Calculated properties

[DFT-PBEsol] B20 manganese monosilicide (space group P2_13, #198), -0.5% biaxial strain in the (110) plane: theoretical density = 6.163 g/cm^3, mean nearest-neighbour (NN) spacing = 2.263 Å, shortest Si–neighbor distance in the first coordination shell = 2.258 Å, longest Si bond length in the first coordination shell = 2.779 Å, out-of-plane strain normal to (110) = 0.284 %; vs experiment: unstrained MnSi (P213): density 5.9 g/cm³ (288 K)
[DFT-PBEsol] Ag2InBr5 (space group Cmcm): theoretical density = 5.002 g/cm^3, mean nearest-neighbour (NN) spacing = 2.659 Å, unit-cell parameter a = 5.629 Å, b lattice parameter = 13.34 Å, lattice constant c = 12.91 Å, mean first-shell distance at the Br site = 2.774 Å
[DFT-r2SCAN] Pd6AlSn (space group Amm2): theoretical density = 10.65 g/cm^3, mean nearest-neighbour (NN) spacing = 2.734 Å, unit-cell parameter a = 7.866 Å, b lattice parameter = 5.575 Å, lattice constant c = 16.73 Å, avg. NN distance at the Sn site (12 neighbors) = 2.811 Å
[DFT-PBEsol] La2In2Ge2O (space group I4/mmm): theoretical density = 6.884 g/cm^3, mean nearest-neighbour (NN) spacing = 2.574 Å, unit-cell parameter a = 4.581 Å, lattice constant c = 15.37 Å, avg. NN distance at the In site (2 neighbors) = 2.291 Å